Simulation summary

## Mo<sub>3</sub>WS<sub>3</sub>Te<sub>5</sub> (Cm, no. 8)
rVV10 results
electron band mass: 0.65 m_0

## PbZnSeTe (P3m1)
DFT (LDA) results
remark: doubtful: the gap is so narrow that the bands may be inverted
electron band mass: 0.34 m_0

## Zn<sub>3</sub>Mg<sub>2</sub>SeTe<sub>4</sub> (R3m, no. 160)
mBJ results
electron band mass: 0.23 m_0

## YInGaN3 (C2/m)
DFT-PBEsol results
electron band mass: 0.11 m_0

## Mo<sub>3</sub>WO<sub>8</sub> (Pmm2, no. 25)
DFT-PBEsol results
electron band mass: 0.61 m_0

## sphalerite ZnTe
DFT-r2SCAN results
electron band mass: 0.11 m_0
lab value: electron mass = 0.12 m_e (average weighted mass)

## B<sub>2</sub>NP (P-6m2, no. 187)
rev-vdW-DF2 results
electron band mass: 0.29 m_0

## LiGeTaO<sub>5</sub> (C2/c, no. 15), +2.4% axial strain along [010] at fixed cross-section
DFT-PBEsol results
remark: doubtful
electron band mass: 1.05 m_0

## Li<sub>2</sub>BaS<sub>2</sub> (P-3m1, no. 164)
DFT-PBE results
electron band mass: 0.66 m_0

## H<sub>2</sub>TiWO<sub>6</sub> (R3, no. 146)
DFT-PBE results
electron band mass: 0.75 m_0

## Ca<sub>2</sub>AsCl (P3m1, no. 156)
DFT-PBE results
remark: doubtful
electron band mass: 0.34 m_0

## cubic perovskite SnPbO<sub>3</sub>
DFT-r2SCAN results
electron band mass: 0.27 m_0

## TiHf<sub>3</sub>O<sub>8</sub> (P-42m, no. 111), in the unit cell of Hf<sub>3</sub>ZrO<sub>8</sub>
DFT-PBEsol results
electron band mass: 2.25 m_0

## ZnCd<sub>7</sub>Te<sub>8</sub> (P3m1, no. 156)
PBE+D3(BJ) results
electron band mass: 0.07 m_0

## Al<sub>2</sub>In<sub>2</sub>YN<sub>5</sub> (Cm, no. 8)
DFT-PBE results
electron band mass: 0.22 m_0

## GeSi<sub>2</sub>O<sub>6</sub> (C222, no. 21), (100) plane strained biaxially by +2.4%
DFT-r2SCAN results
electron band mass: 0.53 m_0